First-principles data

We ran r2SCAN+D3 on brucite-type cadmium(II) hydroxide and found that its formation energy is -1.2 eV per atom. When it is measured, the formation enthalpy is -1.162 eV/atom (298 K, precipitate).